First-principles data

splitting of Mo(C₆H₆)(CO)* into co-products Mo(C₆H₆)* and CO* on the (110) face of molybdenum by rev-vdW-DF2 (remark: this method puts whole depositions too far uphill; close to its periodic image, so may depend on the cell's size) → reaction energy (each species adsorbed separately) 0.62 eV